Computed values

| formula | symmetry | case | functional | remark | highest Γ-point phonon frequency [cm^-1] |
|---|---|---|---|---|---|
| CdZn4S2Te3 | R3m | +0.8% equibiaxial strain in (10-10) | MACE-MPA-0+D3(BJ) (machine-learned potential) | without LO-TO splitting | 293 |
| CsKAsH | P3m1 | using the CsKPH cell parameters | HSE06 | without LO-TO splitting | 1969 |
| YSi2 | P6/mmm | [0001], [1-100] shear strain component = +1.2% | PBEsol | without LO-TO splitting | 416 |
| SrPbCu2O2Se2 | P3m1 | - | r²SCAN+rVV10 | without LO-TO splitting | 499 |
| RuAl7 | P2/m | - | PBEsol | without LO-TO splitting | 394 |
| Lu2O2S | P63/mmc | - | r2SCAN | without LO-TO splitting | 555 |
| Ba2LaRuO6 | P-1 | at a pressure of 16 GPa | PBEsol | not the ground state; without LO-TO splitting | 814 |
| Ba2In2O5 | P4/mmm | - | r2SCAN | without LO-TO splitting | 713 |
| NaTl3Br4 | Cmmm | +1% uniaxial strain along [010] | PBEsol | without LO-TO splitting | 116 |
| KHfO3 | C2/m | - | r2SCAN | without LO-TO splitting | 951 |
| Ba2SnS4 | Ama2 | - | r2SCAN | without LO-TO splitting | 347 |
| VCo2Zn | P4/mmm | +4.5% shear strain between [110] and [001] | HSE06 | without LO-TO splitting | 281 |
| La2PtMgN | P4/mmm | - | HSE06 | without LO-TO splitting | 615 |
| TiIrPtFe | Pmmm | - | PET-OMat-S (machine-learned potential) | without LO-TO splitting | 232 |
| SnGe3C2 | P3m1 | at a pressure of 7.5 GPa | HSE06 | without LO-TO splitting | 722 |
| FeAuF6 | R-3 | ε_biax = +1.6% in the (10-10) plane, all other strains zero | PBEsol | without LO-TO splitting | 505 |